Within r2SCAN+rVV10, the band of the rock of CH3 bonded to Al (mixed with the rock of CH3 bonded to Al and Ru; the lower in wavenumber of 2 such; one mode per cell) at the reacting site after the step AlMe3 → AlMe2* + Me* on p(2×2)-O on Ru(0001) at a quarter monolayer in hcp hollows (1.0 nm² per periodic cell) (remark: the product may have lower forms) is found to have a contribution of the assigned motion to the band of 54 %.
perovskite-type KTaO₃ in which niobium replaces 1 of the tantalum atoms in 8 formula units (fully relaxed, space group R3m) was studied in r2SCAN+rVV10 (remark: not checked against measurements), where its max. O displacement from ideal site equals 0.01 Å.
Within r2SCAN+rVV10, the reaction O-H* + Zr(NMe2)4 → O-Zr(NMe2)3* + HNMe2 (first ligand exchange) on Cl-treated α-Al₂O₃(0001) with 5.1 terminal Cl and 5.1 μ-OH per nm² (in-plane supercell area 1.37 nm²) (remark: not checked against measurements) is found to have an adsorption energy before reaction (negative if bound) of -1.34 eV, a best-site reaction energy including product desorption, from separated reactants to separated products (best of the sites found) of -1.06 eV and a product-complex energy relative to the separated reactants (products adsorbed, not yet desorbed) of 0.79 eV.
a single In adatom at an A step (with a square microfacet) of Pt(111) was studied in transition-state theory on r2SCAN+rVV10 with PBEsol's prefactor (remark: this method missed its lab check on barriers; the slab's magnetism may be an artefact; only a scale, as the barrier is under 3 kT), where its k_terrace per path for hopping (T = 250 °C) equals 1.1e+11 s⁻¹ and its k_terrace per path for hopping (T = 400 °C) equals 1.9e+11 s⁻¹.
Within PBEsol with a finer k-mesh on r2SCAN+rVV10 geometries, a shorted PbZr₀.₅Ti₀.₅O₃-based FeCAP (P4mm phase, (001) orientation) with Rh(001) electrodes (17 cation layers thick, (Zr,Ti)O₂-terminated, ordered alloy, fcc Rh electrodes strained to the film, abrupt single-domain model) (remark: the same calculation in HSE06 missed its lab check; the electrode is strained by up to 6.0%) is found to have a φ_Bn at the interface where P points from the electrode into the film of 1.21 eV, an n-type SBH (polarization into the interface) of 0.34 eV, a Schottky barrier for holes Φ_Bp (P away from the contact) of 1.20 eV and an E_F − E_V at the interface that the polarisation points towards of 2.06 eV.
Within rev-vdW-DF2, one bromine atom incorporated on the silicon sublattice of TiSi at 5.0 Å below the Si/Ti-terminated (210) face (a > c > b) (remark: this method missed its lab check on pure metals) is found to have a Br_Si defect formation energy with chemical potentials fixed by gas-phase HBr minus ½ H₂ for Br and the elemental solid for Si of 2.86 eV.
Within optB88-vdW//rev-vdW-DF2, the reaction CH3CH2I* → CH3CHI* + H* on Ir(111) precovered with 4.8 I per nm² (1.03 nm² cell) (remark: the same calculation in rev-vdW-DF2 missed its lab check on clean surfaces' barriers; an adsorbed state may be short-lived) is found to have an E_a of the reverse step, with the products adsorbed apart as the reference of 0.87 eV.
Within r2SCAN molecular dynamics, one impact of a neutral 50 eV Ar atom on fluorinated monoclinic HfO₂(1̄11) surface with 18.3 F atoms per nm² (angle of incidence 75° (normal = 0°), 1.62 Å from F 0.6 Å above the top and 1.93 Å from F 1.8 Å above the top, 0 K, depth below the topmost host atom, negative for positions above it) (remark: one trajectory, not a mean) is found to have a projectile kinetic energy at 0.8 fs of 50.02 eV, a projectile kinetic energy at 5 fs of 50.01 eV, a projectile kinetic energy at 9.2 fs of 50.01 eV, a projectile kinetic energy at 13.4 fs of 50.02 eV, a projectile kinetic energy at 17.6 fs of 50.03 eV and a projectile kinetic energy at 21.7 fs of 49.93 eV.
Within r2SCAN+rVV10, initially bare rutile GeO2(110), after replacing 8.4 O per nm² by S (1.07 nm² cell) (remark: a rebuilt layer, which a real surface needn't reach; sensitive to the slab's thickness) is found to have a ⟨q_Bader⟩ before modification, surface Ge sites taking up 1 added S of 2.53 e, a mean atoms-in-molecules (AIM) Bader charge after the modification for surface Ge having 1 added S in its coordination shell of 2.30 e, a pre-modification average Ge–O back-bond distance (bonds that remain unbroken) at surface Ge sites that bind 1 added S of 1.883 Å and an avg. Ge-O back bond length, modified surface, intact bonds, surface Ge with 1 added S of 1.860 Å.
the reaction SiH3CH3* → CH3* + SiH3* on Ni/Si-terminated NiSi(111) precovered with 1.9 dmap per nm² (1.54 nm² cell, dmap: 1-dimethylamino-2-propoxide) was studied in rev-vdW-DF2 (remark: this method missed its lab check on clean surfaces' barriers; the layer has a lower arrangement that the search missed; a lower path, on which other bonds change too, may exist; the clean surface was searched harder than the layer; the clean surface's cell may differ in width), where its change in apparent activation energy relative to the clean surface, both measured from the gas phase equals 0.53 eV.
Within HSE06 on r2SCAN geometries, platinum interstitial at the 30° Shockley partial in Si (Fd3̄m) (Burgers vector 1/6⟨112⟩, line along ⟨110⟩, glide plane (111), core structure: glide set, with its core atoms paired along the line, one defect per 15.4 Å of line) (remark: the same calculation in r2SCAN missed its lab check) is found to have a defect–dislocation binding energy at E_F = E_V + 0.16 eV, positive for attraction of 1.22 eV and a defect–dislocation binding energy at E_F = E_V + 1.11 eV, positive for attraction of 1.22 eV.
A Zn atom (bonded to 3 O; to 4 O without the defect; 1.91 Å from the defect) at an O vacancy with one H 4.6 Å away (charge +1; as H on metal; the missing O was bonded to 1 In and 3 Zn; the metals nearest to the vacant site are Zn at 1.9 Å, Zn at 2.3 Å, In at 2.6 Å, Zn at 2.9 Å and Ga at 3.2 Å) in InGaZnO₄ (amorphous, quench rate = 270 K/ps) was studied in LAK on r2SCAN geometries (remark: such values missed their lab check; a learned potential made the glass; includes a lasting rearrangement of the glass), where its nuclear quadrupole coupling constant C_Q of ⁶⁷Zn equals 51.2 MHz.
Within DD-PBE0 on HSE06 geometries, the aluminum–scandium complex (Al_Mg–Sc_Mg) in MgO (charge +1, spin 1/2, about C2v symmetry, nucleus: O with 5 Mg at 2.03 to 2.12 Å and 1 Sc at 2.20 Å, 2.2 Å from the atom with the most spin, mean of 2 alike) is found to have a ¹⁷O isotropic hyperfine coupling constant of -6.49 MHz, a ¹⁷O dipolar hyperfine coupling T (A∥ = a_iso + 2T) of -4.76 MHz, a C_Q(¹⁷O) of -0.65 MHz and a spin density integrated over the atom's Voronoi cell of 0.043 electrons.
Ge migration by the vacancy mechanism in HfN (Fm-3m) (on Hf's site, paired with a vacancy of Hf) was studied in optB86b-vdW on r2SCAN geometries (remark: the same calculation in r2SCAN missed its lab check), where its activation energy for diffusion with a frozen-in vacancy concentration equals 3.31 eV.
Within HSE06, the scandium–vacancy complex (Sc_In–Va_In) in InP (most stable configuration on the diffusion path) (remark: a rival form or path lies close; the same calculation in r2SCAN missed its lab check) is found to have a V_rel (q = -3, E_F = VBM) of -17.0 Å3 and a defect relaxation volume in charge state -3 at E_F = E_CBM of -59.5 Å3.
polar Pca2₁ orthorhombic Hf₀.₅Zr₀.₅O₂ (epitaxially strained to the (101) plane of the polar phase at +1% biaxial strain, in its own lowest-energy orientation, single Hf₁₆Zr₁₆O₆₄ SQS) was studied in HSE06 on r2SCAN+rVV10 geometries (remark: not checked against measurements), where its energy relative to the polar orthorhombic Pca2_1 film equals -0.2 meV per formula unit.